At the optPBE-vdW level, K2SnBr4 (C2/m) (remark: doubtful: it relaxed to a cell whose proportions differ from the given one's by over 8%) shows a min. optical phonon freq. at Γ (imag. as negative) of 37.92 cm-1.